Computed values

| formula | symmetry | system | theory | result |
|---|---|---|---|---|
| CaCoO₈P₂Sr | P1̄ | (001)-oriented surface, Co-terminated, with O beneath | r2SCAN+U | atom-projected moment m of the Co atoms closest to the surface 2.53 μB |
| B₂PuRu | Pnma | (100)-oriented surface, Ru-terminated, with 2 B beneath | DFT-r2SCAN | atom-projected moment m of the Pu atoms closest to the surface 4.74 μB |
| As₂CoO₆ | P3̄1m | (0001)-oriented surface, terminated by a half-occupied layer of Co, with 3 O beneath | r2SCAN+U | atom-projected moment m of the Co atoms closest to the surface 2.46 μB |
| AsTe₃V₃ | P6₃/m | (112̄0)-oriented surface, terminated by a half-occupied layer of As, with V beneath | DFT-r2SCAN | atom-projected moment m of the V atoms closest to the surface 1.94 μB |